Simulation summary

formula; space group; theory; result
Ba1 In1 Zn1; C2/m; DFT (PBEsol); density of states within about 0.2 eV of the Fermi energy 0.776 states/eV per atom
As1 S2; Pa-3; r2SCAN+D3(BJ); atomic volume 19 Å^3/atom